First-principles data

1. Co1 In2 Mn1 O6 (space group P21/c): r2SCAN+U energy of formation -1.76 eV/atom
2. Ba1 Bi1 Li1 (space group P213): r2SCAN energy of formation -0.93 eV/atom
3. Ba2 Mo1 O6 Ta1 (space group Cmmm): r2SCAN energy of formation -2.97 eV/atom
4. TeSCl8 (space group Fmm2): r2SCAN+D4 energy of formation -0.56 eV/atom